Calculated properties

compound	space group	case	expt.	theory	heat of formation [eV/atom]
Ba$_3$Ga$_2$O$_5$Cl$_2$	I2$_1$3	-	-	r²SCAN	-2.7
TlBiMo$_2$O$_8$	Pccm	-	-	r²SCAN	-1.9
Ba$_2$PtH$_4$	I4/mmm	-	-	r²SCAN	-0.6
Zn$_2$P$_2$Se$_6$	P$\bar{3}$1c	-	-	HSE06+D3	-0.4
Hg$_2$WTe$_2$O$_8$	P$\bar{1}$	-	-	r²SCAN	-1.3
MgThO$_3$	Pnma	-	-	r²SCAN	-3.6
Tl2ZnI4	P21	-	-	r2SCAN+rVV10	-0.7
ZnGe$_2$S$_3$	P3m1	-	-	r2SCAN+rVV10	-0.4
LiCl	Pm$\bar{3}$m	-	LiCl (Fm-3m): formation enthalpy -408.27 kJ/mol (powder, 298.15 K, solution calorimetry)	r2SCAN+rVV10	-1.8
KCu$_2$NbSe$_4$	Ama2	-	-	r2SCAN+rVV10	-0.8
MgThTe3	Cmcm	-	-	r²SCAN	-1.3
ordered Ba$_{0.5}$Ca$_{0.5}$TiO$_3$	Amm2	spin-unpolarized	-	r2SCAN+rVV10	-3.5